Relaxed structures from a DFT study of CHCHN adsorbed on Co/Si-terminated CoSi2(110)

They can include metastable forms and reference structures, such as a clean host or a free molecule. Learned potentials proposed many of the starting structures, and made any amorphous part.

A slab (C2Co30H2NSi60), relaxed in rev-vdW-DF2 with the first 54 atoms held:
95
Lattice="11.3475 0 0 -3.7825 10.6985 0 0 0 22.5" pbc="T T F"
Co 0 0 6
Si 6.935 0.446 6
Si 9.456 1.337 6
Co 5.043 1.783 6
Si 0.63 2.229 6
Si 3.152 3.12 6
Co -1.261 3.566 6
Si 5.674 4.012 6
Si 8.195 4.904 6
Co 3.783 5.349 6
Si -0.63 5.795 6
Si 1.891 6.687 6
Co -2.522 7.132 6
Si 4.413 7.578 6
Si 6.935 8.47 6
Co 2.522 8.915 6
Si -1.891 9.361 6
Si 0.63 10.253 6
Si 1.261 0.446 7.891
Co 8.195 0.892 7.891
Si 3.783 1.337 7.891
Si 6.304 2.229 7.891
Co 1.891 2.675 7.891
Si 8.826 3.12 7.891
Si 0 4.012 7.891
Co 6.935 4.458 7.891
Si 2.522 4.904 7.891
Si 5.043 5.795 7.891
Co 0.63 6.241 7.891
Si 7.565 6.687 7.891
Si -1.261 7.578 7.891
Co 5.674 8.024 7.891
Si 1.261 8.47 7.891
Si 3.782 9.361 7.891
Co -0.63 9.807 7.891
Si 6.304 10.253 7.891
Co 0 0 9.783
Si 6.935 0.446 9.783
Si 9.456 1.337 9.783
Co 5.043 1.783 9.783
Si 0.63 2.229 9.783
Si 3.152 3.12 9.783
Co -1.261 3.566 9.783
Si 5.674 4.012 9.783
Si 8.195 4.904 9.783
Co 3.783 5.349 9.783
Si -0.63 5.795 9.783
Si 1.891 6.687 9.783
Co -2.522 7.132 9.783
Si 4.413 7.578 9.783
Si 6.935 8.47 9.783
Co 2.522 8.915 9.783
Si -1.891 9.361 9.783
Si 0.63 10.253 9.783
Co 1.901 2.668 11.632
Co 0.622 6.228 11.599
Co -0.634 9.815 11.617
Si 1.258 0.44 11.689
Co 8.2 0.898 11.653
Si 3.788 1.341 11.687
Si 6.309 2.219 11.671
Si 8.825 3.126 11.688
Si 0 3.998 11.693
Co 6.892 4.48 11.748
Si 2.517 4.902 11.695
Si 4.99 5.801 11.717
Si 7.587 6.718 11.71
Si -1.239 7.59 11.658
Co 5.68 8.046 11.654
Si 1.257 8.462 11.681
Si 3.779 9.377 11.693
Si 6.317 10.258 11.709
Si 6.898 0.431 13.526
Si 9.486 1.323 13.519
Co 5.043 1.798 13.53
Si 0.682 2.223 13.546
Si 8.326 4.95 13.45
Si 1.816 6.67 13.546
Co -2.384 7.15 13.531
Si 4.339 7.555 13.47
Co 2.487 8.902 13.537
Si 0.613 10.264 13.528
Si 3.122 3.108 13.571
Co -1.232 3.545 13.563
Si 5.611 4.017 13.6
Co 3.679 5.379 13.643
Si -0.539 5.774 13.565
Si 7.022 8.43 13.565
Si -1.825 9.389 13.584
Co -3.749 10.695 13.561
N 5.766 7.523 14.592
C 5.116 5.242 15.041
C 5.959 6.382 15.256
H 4.998 4.589 15.921
H 6.808 6.34 15.955

A slab (C2Co30H2NSi60), relaxed in rev-vdW-DF2 with the first 54 atoms held:
95
Lattice="11.3475 0 0 -3.7825 10.6985 0 0 0 22.5" pbc="T T F"
Co 0 0 6
Si 6.935 0.446 6
Si 9.456 1.337 6
Co 5.043 1.783 6
Si 0.63 2.229 6
Si 3.152 3.12 6
Co -1.261 3.566 6
Si 5.674 4.012 6
Si 8.195 4.904 6
Co 3.783 5.349 6
Si -0.63 5.795 6
Si 1.891 6.687 6
Co -2.522 7.132 6
Si 4.413 7.578 6
Si 6.935 8.47 6
Co 2.522 8.915 6
Si -1.891 9.361 6
Si 0.63 10.253 6
Si 1.261 0.446 7.891
Co 8.195 0.892 7.891
Si 3.783 1.337 7.891
Si 6.304 2.229 7.891
Co 1.891 2.675 7.891
Si 8.826 3.12 7.891
Si 0 4.012 7.891
Co 6.935 4.458 7.891
Si 2.522 4.904 7.891
Si 5.043 5.795 7.891
Co 0.63 6.241 7.891
Si 7.565 6.687 7.891
Si -1.261 7.578 7.891
Co 5.674 8.024 7.891
Si 1.261 8.47 7.891
Si 3.782 9.361 7.891
Co -0.63 9.807 7.891
Si 6.304 10.253 7.891
Co 0 0 9.783
Si 6.935 0.446 9.783
Si 9.456 1.337 9.783
Co 5.043 1.783 9.783
Si 0.63 2.229 9.783
Si 3.152 3.12 9.783
Co -1.261 3.566 9.783
Si 5.674 4.012 9.783
Si 8.195 4.904 9.783
Co 3.783 5.349 9.783
Si -0.63 5.795 9.783
Si 1.891 6.687 9.783
Co -2.522 7.132 9.783
Si 4.413 7.578 9.783
Si 6.935 8.47 9.783
Co 2.522 8.915 9.783
Si -1.891 9.361 9.783
Si 0.63 10.253 9.783
Co 6.928 4.452 11.605
Co 0.644 6.249 11.641
Co 5.679 8.021 11.621
Si 1.272 0.448 11.652
Co 8.221 0.891 11.671
Si 3.795 1.326 11.714
Si 6.33 2.228 11.656
Co 1.869 2.677 11.725
Si 8.839 3.126 11.695
Si -0.018 4.041 11.662
Si 2.539 4.931 11.691
Si 5.043 5.801 11.691
Si 7.565 6.676 11.675
Si -1.259 7.562 11.692
Si 1.271 8.482 11.718
Si 3.788 9.367 11.686
Co -0.634 9.802 11.684
Si 6.332 10.24 11.693
Si 3.278 3.215 13.428
Si 9.54 1.336 13.52
Co 5.126 1.861 13.516
Si 8.168 4.841 13.527
Si -0.62 5.788 13.528
Si 1.896 6.711 13.516
Co 8.803 7.037 13.528
Si 4.478 7.641 13.549
Si 6.954 8.463 13.521
Co -3.686 10.647 13.542
Si 6.947 0.452 13.565
Co -1.251 3.57 13.565
Si 5.733 4.082 13.572
Co 3.815 5.419 13.576
Co 2.558 8.931 13.56
Si -1.871 9.193 13.585
Si 0.641 10.311 13.575
Si 0.641 2.342 13.659
N 1.239 0.987 14.668
C -0.805 10.031 14.944
C 2.38 0.638 15.215
H 2.916 1.377 15.831
H -0.391 9.49 15.806

A slab (C2Co30H2NSi60), relaxed in rev-vdW-DF2 with the first 54 atoms held:
95
Lattice="11.3475 0 0 -3.7825 10.6985 0 0 0 22.5" pbc="T T F"
Co 0 0 6
Si 6.935 0.446 6
Si 9.456 1.337 6
Co 5.043 1.783 6
Si 0.63 2.229 6
Si 3.152 3.12 6
Co -1.261 3.566 6
Si 5.674 4.012 6
Si 8.195 4.904 6
Co 3.783 5.349 6
Si -0.63 5.795 6
Si 1.891 6.687 6
Co -2.522 7.132 6
Si 4.413 7.578 6
Si 6.935 8.47 6
Co 2.522 8.915 6
Si -1.891 9.361 6
Si 0.63 10.253 6
Si 1.261 0.446 7.891
Co 8.195 0.892 7.891
Si 3.783 1.337 7.891
Si 6.304 2.229 7.891
Co 1.891 2.675 7.891
Si 8.826 3.12 7.891
Si 0 4.012 7.891
Co 6.935 4.458 7.891
Si 2.522 4.904 7.891
Si 5.043 5.795 7.891
Co 0.63 6.241 7.891
Si 7.565 6.687 7.891
Si -1.261 7.578 7.891
Co 5.674 8.024 7.891
Si 1.261 8.47 7.891
Si 3.782 9.361 7.891
Co -0.63 9.807 7.891
Si 6.304 10.253 7.891
Co 0 0 9.783
Si 6.935 0.446 9.783
Si 9.456 1.337 9.783
Co 5.043 1.783 9.783
Si 0.63 2.229 9.783
Si 3.152 3.12 9.783
Co -1.261 3.566 9.783
Si 5.674 4.012 9.783
Si 8.195 4.904 9.783
Co 3.783 5.349 9.783
Si -0.63 5.795 9.783
Si 1.891 6.687 9.783
Co -2.522 7.132 9.783
Si 4.413 7.578 9.783
Si 6.935 8.47 9.783
Co 2.522 8.915 9.783
Si -1.891 9.361 9.783
Si 0.63 10.253 9.783
Si 1.275 0.414 11.649
Co 8.238 0.93 11.627
Co 6.892 4.479 11.63
Co 5.656 8.023 11.613
Si 3.805 1.305 11.66
Si 6.334 2.24 11.655
Co 1.907 2.672 11.744
Si 8.833 3.182 11.735
Si -0.027 3.997 11.685
Si 2.544 4.899 11.706
Si 4.991 5.799 11.743
Co 0.635 6.216 11.693
Si 7.554 6.701 11.687
Si -1.295 7.586 11.675
Si 1.288 8.485 11.684
Si 3.784 9.389 11.688
Co -0.62 9.781 11.66
Si 6.305 10.249 11.681
Co 11.326 0.009 13.525
Si 7.025 0.471 13.545
Co 5.129 1.761 13.489
Si 0.617 2.163 13.519
Si 8.09 4.912 13.549
Si -0.733 5.911 13.454
Si 1.897 6.793 13.481
Si 4.457 7.601 13.541
Si 6.87 8.478 13.541
Si -1.944 9.374 13.508
Si 0.68 10.274 13.497
Si 9.454 1.376 13.564
Si 3.273 3.027 13.585
Si 5.673 4.029 13.576
Co 8.775 7.16 13.572
Co 2.552 8.947 13.581
Co -1.29 3.72 13.677
Co 3.679 5.414 13.665
N 0.351 3.454 14.698
C 2.693 4.051 15.012
C 1.283 4.208 15.25
H 3.353 4.255 15.867
H 0.943 4.992 15.948

A slab (C2Co30H2NSi60), relaxed in rev-vdW-DF2 with the first 54 atoms held:
95
Lattice="11.3475 0 0 -3.7825 10.6985 0 0 0 22.5" pbc="T T F"
Co 0 0 6
Si 6.935 0.446 6
Si 9.456 1.337 6
Co 5.043 1.783 6
Si 0.63 2.229 6
Si 3.152 3.12 6
Co -1.261 3.566 6
Si 5.674 4.012 6
Si 8.195 4.904 6
Co 3.783 5.349 6
Si -0.63 5.795 6
Si 1.891 6.687 6
Co -2.522 7.132 6
Si 4.413 7.578 6
Si 6.935 8.47 6
Co 2.522 8.915 6
Si -1.891 9.361 6
Si 0.63 10.253 6
Si 1.261 0.446 7.891
Co 8.195 0.892 7.891
Si 3.783 1.337 7.891
Si 6.304 2.229 7.891
Co 1.891 2.675 7.891
Si 8.826 3.12 7.891
Si 0 4.012 7.891
Co 6.935 4.458 7.891
Si 2.522 4.904 7.891
Si 5.043 5.795 7.891
Co 0.63 6.241 7.891
Si 7.565 6.687 7.891
Si -1.261 7.578 7.891
Co 5.674 8.024 7.891
Si 1.261 8.47 7.891
Si 3.782 9.361 7.891
Co -0.63 9.807 7.891
Si 6.304 10.253 7.891
Co 0 0 9.783
Si 6.935 0.446 9.783
Si 9.456 1.337 9.783
Co 5.043 1.783 9.783
Si 0.63 2.229 9.783
Si 3.152 3.12 9.783
Co -1.261 3.566 9.783
Si 5.674 4.012 9.783
Si 8.195 4.904 9.783
Co 3.783 5.349 9.783
Si -0.63 5.795 9.783
Si 1.891 6.687 9.783
Co -2.522 7.132 9.783
Si 4.413 7.578 9.783
Si 6.935 8.47 9.783
Co 2.522 8.915 9.783
Si -1.891 9.361 9.783
Si 0.63 10.253 9.783
Si 1.297 0.415 11.633
Co 6.923 4.447 11.604
Co 0.637 6.241 11.603
Co 5.667 8.002 11.631
Co -0.609 9.783 11.637
Si 6.302 10.203 11.629
Si 3.774 1.331 11.674
Si 6.284 2.241 11.697
Co 1.839 2.68 11.738
Si 8.851 3.172 11.734
Si -0.052 4.038 11.739
Si 2.526 4.928 11.694
Si 5.03 5.774 11.704
Si 7.578 6.685 11.686
Si -1.273 7.559 11.686
Si 1.293 8.457 11.703
Si 3.784 9.362 11.682
Co 8.237 0.932 11.765
Co -3.772 10.673 13.448
Si 6.843 0.404 13.466
Si 3.22 3.166 13.462
Si 8.02 4.955 13.536
Si -0.529 5.931 13.547
Si 4.44 7.603 13.519
Si 6.967 8.461 13.521
Si -1.913 9.326 13.512
Si 0.617 10.246 13.526
Si 9.539 1.316 13.57
Co 5.015 1.781 13.553
Si 0.617 2.172 13.598
Si 5.708 4.035 13.588
Co 3.785 5.374 13.571
Si 1.84 6.658 13.579
Co 8.84 7.089 13.583
Co 2.534 8.894 13.574
Co -1.331 3.803 13.714
N 9.178 2.367 14.928
C 0.116 3.201 15.075
C 10.157 3.014 15.617
H 0.799 3.872 15.604
H 9.869 3.507 16.555
